Calculated properties

monoclinic ZrO2, Sr incorporated on the Zr sublattice complexed with Ta incorporated on the Zr sublattice, charge 0, spin 1/2, about C1 symmetry, nucleus: Zr with 7 O at 2.03 to 2.47 Å, 2.04 Å from the atom with the most spin / PBEsol on HSE06 geometries (remark: this charge is never the stable one) / ⁹¹Zr quadrupole coupling constant CQ: 29.4 MHz / atomic spin population (Voronoi partitioning): -0.012 electrons
amorphous indium-gallium oxide (3:1 In:Ga), O atom (bonded to 2 In and 1 Ga; 3.99 Å from the defect) at an O vacancy (charge +2; the missing O was bonded to 3 In and 1 Ga; nearest metals In at 2.2 Å, Ga at 2.2 Å, In at 2.3 Å, In at 2.5 Å and In at 3.3 Å) / HSE06 on r²SCAN geometries (remark: such values missed their lab check; a learned potential made the glass; the structure isn't a minimum in HSE06) / ¹⁷O quadrupolar coupling constant C_Q: 3.92 MHz